{"compound": "wurtzite InN", "space_group": "P63mc", "system": "La on In's site, neutral", "method": "PBEsol", "remark": "the host's gap nearly or wholly closes in this functional", "on-site force constant of La (softest direction) [eV/Å²]": 11.8, "on-site force constant of La (intermediate direction) [eV/Å²]": 13.6, "on-site force constant of La (stiffest direction) [eV/Å²]": 13.6}